* Ag at the Σ11 (113) symmetric tilt grain boundary about [1$\bar{1}$0] in bcc Mo, solute coverage of one atom per 0.99 nm²: GGA-PBEsol (remark: only its sign in r2SCAN was checked against measurements) change in Griffith work of interfacial separation per solute atom (Rice-Wang, negative if embrittling), solute at the energetically preferred site on either fracture surface -1.01 eV